DFT results

amorphous InGaZnO4 quenched at 270 K/ps, O atom (bonded to 1 Ga and 3 Zn at 1.92 to 2.13 Å), quenched sample no. 5, free of defects; HSE06 on r²SCAN geometries (remark: such values missed their lab check; a learned potential made the glass); ¹⁷O NMR quadrupolar coupling parameter C_Q 1.31 MHz